## tetragonal CsNa$_2$AsSe$_4$ [No. 121]
DFT-PBEsol results
min. optical phonon freq. at Γ (imag. as negative): 26.14 cm-1

## monoclinic LaRuMnSi$_2$ [No. 5]
MACE-MPA-0 (machine-learned potential) results
ΔH$_f$: -0.73 eV per atom

## tetragonal AgZnSbO$_4$ [No. 82]
SCAN results
remark: doubtful: it includes the strain energy of another functional's geometry
ΔH$_f$: -1.10 eV per atom

## FeIr2Co [Pmmn], -1% biaxial strain in the (001) plane
DFT-PBEsol results
unit-cell parameter a: 4.116 angstrom
cell length b: 5.257 angstrom
c lattice constant: 4.465 angstrom
volumetric mass density: 17.16 g/cm3
average nearest-neighbor distance ⟨d$_{NN}$⟩: 2.532 angstrom
shortest Fe–neighbor distance in the first coordination shell: 2.532 angstrom

## tetragonal ordered Nb$_{0.75}$Ta$_{0.25}$Mo [No. 123]
MACE-MPA-0 (machine-learned potential) results
single-crystal elastic constant C44: 41.83 GPa
VRH Poisson's ratio: 0.370
longitudinal sound speed in the polycrystalline material: 5.879 km/s
aggregate shear-wave velocity V$_S$: 2.669 km/s
θ$_D$ from elastic constants: 349.0 K

## rhombohedral PtCoNi$_2$Si$_8$ [No. 166], 6 GPa
HISS results
calculated E$_g$: 0.00 eV

## tetragonal MgVF$_6$ [No. 123], P4/mmm atomic arrangement with 67% mixed pairs
MVS results
max. atomic spin moment m$_s$: 0.984 Bohr magnetons

## CdZn4S2Se3 [R3m], +2.4% biaxial strain in the (0001) plane, other dimensions held
Stillinger-Weber (force field) results
E(ε) − E(0): 12.99 meV/atom
average in-plane normal stress (+ tensile, − compressive): 3.769 GPa